## AlAs–In0.1875Al0.8125P heterointerface (substrate: AlAs(001))
HSE06+SOC results
electron barrier from the first layer into the second: -0.266 eV
hole barrier from the first layer into the second: 0.286 eV
calculated first layer's gap: 1.992 eV
calculated second layer's gap: 2.013 eV

## Na0.5Ag0.5NbO3–SrSn0.75Ti0.25O3 heterointerface (substrate: SrSn0.75Ti0.25O3(001))
a dielectric-dependent hybrid+SOC results
remark: this method failed a lab check: barrier for electrons
electron barrier from the first layer into the second: 1.697 eV

## Hg0.5Cd0.5S/MgS0.0625Se0.9375 on InP(110)
HSE06+SOC results
electron barrier from the first layer into the second: 1.714 eV
hole barrier from the first layer into the second: 0.681 eV
calculated first layer's gap: 1.161 eV
calculated second layer's gap: 3.556 eV

## Hg0.25Zn0.6875Mg0.0625Te–Zn0.3125Mg0.6875Se0.375Te0.625 heterointerface (substrate: CdSe0.75Te0.25(001))
HSE06+SOC results
electron barrier from the first layer into the second: 0.370 eV
hole barrier from the first layer into the second: 0.715 eV
calculated first layer's gap: 1.293 eV
calculated second layer's gap: 2.378 eV

## GaSb/Zn0.8125Cd0.1875Te on InAs(110)
HSE06+SOC results
remark: this method failed a lab check: barrier for electrons
electron barrier from the first layer into the second: 0.460 eV

## Si0.875Sn0.125/Si on Si(110)
HSE06+SOC results
electron barrier from the first layer into the second: 0.227 eV
hole barrier from the first layer into the second: 0.526 eV
calculated first layer's gap: 0.370 eV
calculated second layer's gap: 1.123 eV

## In0.125Al0.875As0.625Sb0.375–In0.4375Al0.5625As heterointerface (substrate: InP(001))
HSE06+SOC results
electron barrier from the first layer into the second: -0.355 eV
hole barrier from the first layer into the second: 0.295 eV
calculated first layer's gap: 1.588 eV
calculated second layer's gap: 1.528 eV

## Al0.0625Ga0.9375N–Al0.375Ga0.625N heterointerface (substrate: GaN(0001))
HSE06+SOC results
electron barrier from the first layer into the second: 0.343 eV
calculated first layer's gap: 3.346 eV
calculated second layer's gap: 3.881 eV

## Al0.125Ga0.875As0.8125Sb0.1875–Cd0.0625Mg0.9375S0.6875Se0.3125 heterointerface (substrate: Ge(110))
HSE06+SOC results
remark: this method failed a lab check: barrier for electrons
electron barrier from the first layer into the second: 0.171 eV

## GaP–In0.3125Al0.6875P heterointerface (substrate: GaP(001))
HSE06+SOC results
electron barrier from the first layer into the second: -0.452 eV
hole barrier from the first layer into the second: 0.217 eV
calculated first layer's gap: 2.218 eV
calculated second layer's gap: 1.983 eV

## Al0.125Ga0.875P–GaP heterointerface (substrate: GaP(001))
HSE06+SOC results
electron barrier from the first layer into the second: 0.061 eV
hole barrier from the first layer into the second: -0.073 eV
calculated first layer's gap: 2.230 eV
calculated second layer's gap: 2.218 eV

## MgTe/CdSe0.125Te0.875 on MgTe(001)
HSE06+SOC results
electron barrier from the first layer into the second: -1.184 eV
hole barrier from the first layer into the second: -0.650 eV
calculated first layer's gap: 3.003 eV
calculated second layer's gap: 1.168 eV